rhombohedral Y2TeSe (R3m, No. 160) | PBEsol (remark: doubtful: the average over energy may be far from the value at the Fermi level itself, and can even change the other way) | electronic density of states near the Fermi level (within about 0.4 eV): 0.340 states/eV per atom
orthorhombic CaAg2 (Imma, No. 74), zirconium atom occupying a calcium lattice site, 1 in every 8 substituted | mBEEF | electronic density of states near the Fermi level (within about 0.4 eV): 0.514 states/eV per atom
Au4In3Sn3Sb2 (Cm), neutral Sb vacancy (site 2 of 2), 36-atom cell | HSEsol | electronic density of states near the Fermi level (within about 0.4 eV): 0.339 states/eV per atom
trigonal Hf3Zr3C2N4 (P3m1, No. 156), germanium atom occupying a carbon lattice site (next to 6 Zr), 1 in every 6 substituted | rMS-RPBEl | electronic density of states near the Fermi level (within about 0.4 eV): 0.277 states/eV per atom
triclinic Ir3Rh15Al16Ga2 (P1, No. 1), pair arrangement: intermediate | r2SCAN+SOC | electronic density of states near the Fermi level (within about 0.4 eV): 0.331 states/eV per atom
orthorhombic HfTiSi4 (F222, No. 22), neutral titanium-on-hafnium antisite defect, periodic cell with 36 atoms | r2SCAN | electronic density of states near the Fermi level (within about 0.4 eV): 0.334 states/eV per atom
triclinic BaAg10Zn2 (P-1, No. 2), neutral zinc vacancy, periodic cell with 26 atoms | HSE06 | electronic density of states near the Fermi level (within about 0.4 eV): 0.289 states/eV per atom
orthorhombic FeAl6 (Cmcm, No. 63), cobalt atom occupying an aluminum lattice site (site 3 of 3), 1 in every 24 substituted | HSE12 | electronic density of states near the Fermi level (within about 0.4 eV): 0.198 states/eV per atom